First-principles data

amorphous In-Zn-O with In:Zn = 5:1, In atom (bonded to 4 O; 2.99 Å from the defect) at an O vacancy (charge 0; the missing O was bonded to 3 In and 1 Zn; nearest metals In at 1.8 Å, Zn at 2.4 Å, In at 2.6 Å, In at 2.7 Å and In at 3.0 Å); r²SCAN (remark: such values missed their lab check, which had only other elements; a learned potential made the glass; it may ionize in a larger cell); C_Q (e²qQ/h) of ¹¹⁵In: 284 MHz; quadrupolar asymmetry parameter ηQ: 0.41